First-principles data

Formula; Symmetry; System; Functional; Remark; Density of states within about 0.2 eV of the Fermi energy [states/eV per atom]
NiAuSn4 (101) surface; P4/mmm, No. 123; 14.9 Å film; r2SCAN meta-GGA; doubtful; 0.457
Au6Ag2Zn3 (100) surface; C2/m, No. 12; 9.2 Å film; HSE03; doubtful; 0.314